With B2GP-PLYP-D3(BJ)//ωB97X-D3(BJ), we obtain for electron-impact ion-pair formation from gas-phase Ru(CO)$_3$(PH$_3$) producing Ru(CO)$_2$(PH$_3$)⁻ and CO⁺ (remark: not checked against measurements) a 0 K thermochemical threshold energy of 14.56 eV.
Calculations on the gas-phase ion-pair formation e⁻ + CH2NH2 → CH2=NH⁺ + H⁻ + e⁻ (parent molecule: aminomethyl radical) with B2GP-PLYP-D3(BJ)//ωB97X-D3(BJ) (remark: not checked against measurements) yield a 0 K thermochemical threshold energy of 10.90 eV.